[r2SCAN+rVV10] HCOOH adsorbed on hydroxylated hexagonal La2O3(0001), with 10.0 OH per nm², coverage 0.83 per nm², intact (remark: one of several forms of this termination; the surface is metastable, as it has a lower form; at best metastable, as a reacted form is lower in r2SCAN+rVV10; a bond of the surface opens): d_min(O_ads-La_surf) = 2.60 Å, d_min(C_ads-O_surf) = 1.51 Å, shortest H-bond length, O-H···O, measured from the adsorbate's H to the acceptor O = 1.73 Å, largest Δr(C–O) upon adsorption = 0.110 Å, largest Δr(O–H) upon adsorption = 0.025 Å, largest Δr(C–H) upon adsorption = 0.006 Å